Formula	Symmetry	Case	Method	Remark	Result
SrCaPd₂CuGe₃	#1	-	PET-OMat-S (machine-learned potential)	-	E_form -0.60 eV atom⁻¹
W7Ag	Cmmm	(010) surface, 4.4 Å film	vdW-DF3-opt1	-	N(E) within ~0.2 eV of EF 0.860 states/eV per atom
TaNb₇N₅	#38	neutral Nb monovacancy (site 3 of 4), 26-atom host supercell, chemical potentials taken from the elemental phases	PET-OMat-S (machine-learned potential)	-	E_form 1.52 eV
CaLa₂ZrO₆(010) slab	#14	6.0 Å thin film	HSE06 hybrid DFT	-	theoretical minimum direct band gap 4.511 eV
InAl3P4	Cm	(010) surface, 3.9 Å film	r²SCAN+D4	-	EA 3.61 eV
Ga₇P₆As	#146	neutral P monovacancy (site 2 of 2), 28-atom host supercell, chemical potentials taken from the elemental phases	PET-OMat-S (machine-learned potential)	-	E_form 3.12 eV
GaPOS₃	#1	neutral O monovacancy, 36-atom host supercell, chemical potentials taken from the elemental phases	r²SCAN+rVV10	doubtful: it includes the strain energy of another functional's geometry	E_form 3.93 eV
Au₃InSbBi	#11	-	GAM	-	N(E) within ~0.4 eV of EF 0.422 states/eV per atom
Y₃Sc₂InN₆	#10	neutral antisite Sc on the Y sublattice (site 1 of 2), simulation box of 24 atoms	GW (G0W0@PBE)	-	theoretical largest gap near EF 1.133 eV; theoretical energy separation between the highest filled and lowest empty states 1.133 eV
La2Ni2GeSi	P4mm	Cu substituting for Si, 1 in 4	optB88-vdW	doubtful: it includes the strain energy of another functional's geometry	energy of substitution 1.28 eV
CaRhGa3	I4mm	Li substituting for Ga (8-fold site), 1 in 15	r2SCAN meta-GGA	-	N(E) within ~0.4 eV of EF 0.463 states/eV per atom
Pb₂SnSSe₂	#44	-	HSE06 hybrid DFT	-	theoretical minimum direct band gap 0.327 eV
Y₂Pt₄InAl	-	thin film exposing the (10-10) face, thickness of about 8 Å, with substitution of the outermost Pt by Ag	GGA-PBEsol	-	avg. NN distance rNN 2.706 angstrom; thickness d from the bottommost to the topmost atom 6.836 angstrom; dNN between a substituted site and the rest of the film 2.690 angstrom
Ti₃W	#63	-	r2SCAN meta-GGA	-	cell parameter a 6.637 angstrom; length of lattice vector b 8.995 angstrom; unit cell dimension c 4.429 angstrom; crystal density 8.227 g/cm3; avg. NN distance rNN 2.706 angstrom; shortest interatomic distance 2.684 angstrom
SrCa₄Ag₂(001) slab	#11	8.2 Å thin film	DFT-LDA	doubtful	N(E) within ~0.2 eV of EF 0.690 states/eV per atom
Ta₂RuSi₂	#12	substitutional As impurity at the Si site, sublattice concentration 1/12	HSE06 hybrid DFT	-	theoretical energy separation between the highest filled and lowest empty states 0.000 eV